DFT results

Formula, Case, Theory, Remark, On-site force constant of Re (softest direction) [eV/Å²], On-site force constant of Re (intermediate direction) [eV/Å²], On-site force constant of Re (stiffest direction) [eV/Å²]
gallium nitride (GaN), "substitutional Re on the Ga site (Re(Ga)), charge +2, 2 unpaired electrons", DFT-PBEsol, "from a small supercell, whose images affect the defect strongly", 26.2, 30.8, 30.8